Calculated properties

With N12, we obtain for Al2BaMgZn2 (P-3m1) a density of states within about 0.4 eV of the Fermi level of 0.457 states/eV per atom.

With MS-PBEl, we obtain for a neutral Si vacancy in AsSi2Sr5 (I4/mcm) (32-site supercell) a density of states within about 0.4 eV of the Fermi level of 0.383 states/eV per atom.

Calculations on the neutral Sr self-interstitial in Ga4IrRu2Sr (R-3m) (32-site supercell) with HISS yield a density of states within about 0.4 eV of the Fermi level of 0.359 states/eV per atom.

With LDA, we obtain for FeGa3Pt2U3 (P-6) a density of states within about 0.4 eV of the Fermi level of 1.637 states/eV per atom, a spin polarisation near the Fermi level of 45.72 %, a largest spin moment on one atom of 1.214 μB and an energy of mixing from UPtGa and UFeGa in the P-62m structure of -22.59 meV/atom.

With HSE06, we obtain for neutral Ag on the Ga site (site 1 of 2) in Ag12Ga3Sn (P4/mmm) (32-site supercell) (remark: doubtful) a density of states within about 0.4 eV of the Fermi level of 0.287 states/eV per atom.

With HSE06+D3(BJ), we obtain for a substitutional Hf impurity at the Ta site in 2H-S2Ta (P63/mmc) (12.5% Hf-doped) (remark: doubtful: the cells may differ in a second way, such as a distortion that only some of them made, so their differences needn't come from the stated change) a density of states within about 0.4 eV of the Fermi level of 0.367 states/eV per atom.

With TASK, we obtain for a substitutional Ta impurity at the Nb site in A15 GeNb3 (Pm-3n) (1-in-24 replacement) a density of states within about 0.4 eV of the Fermi level of 0.983 states/eV per atom.

Calculations on Cu substituting for Ge in D019 Fe3Ge (P63/mmc) (1 in 6) with r2SCAN yield a density of states within about 0.4 eV of the Fermi level of 0.595 states/eV per atom, a spin polarisation near the Fermi level of -33.42 %, a net spin moment of the cell of 45.98 μB and a largest spin moment on one atom of 2.709 μB.

Calculations on PdSi3Sr (I4mm) with AM05 yield a density of states within about 0.4 eV of the Fermi level of 0.332 states/eV per atom.

With r2SCAN, we obtain for Al8CaCu4 (C2/m) a density of states within about 0.4 eV of the Fermi level of 0.219 states/eV per atom.

With HISS, we obtain for a neutral Pt vacancy (site 1 of 5) in Mg3Pt12Ag (P4/mmm) (32-atom cell) a density of states within about 0.4 eV of the Fermi level of 0.570 states/eV per atom.

With AM05, we obtain for HfTaC2 (P3m1) a density of states within about 0.4 eV of the Fermi level of 0.249 states/eV per atom.

With v2-sregTM, we obtain for Cl substituting for S (next to 1 Ta and 2 V) in Ta2WVS8 (Pmm2) (1 in 16) a density of states within about 0.4 eV of the Fermi level of 0.413 states/eV per atom, a spin polarisation near the Fermi level of -19.33 %, a net spin moment of the cell of 2.618 μB and a largest spin moment on one atom of 0.959 μB.

Calculations on neutral Zn on the Au site (site 2 of 3) in Au4Ba2Ge3Zn (P-4m2) (30-site supercell) with HSE06 yield a density of states within about 0.4 eV of the Fermi level of 0.341 states/eV per atom.

Calculations on a substitutional Al impurity at the Si site in D88 Si3Ti5 (1-in-18 replacement) with LDA yield a density of states within about 0.4 eV of the Fermi level of 0.726 states/eV per atom.

With r²SCAN+SOC, we obtain for a substitutional Sn impurity at the Si site (6-fold site) in Au3Si2Sr (P-1) (1-in-8 replacement) a density of states within about 0.4 eV of the Fermi level of 0.345 states/eV per atom.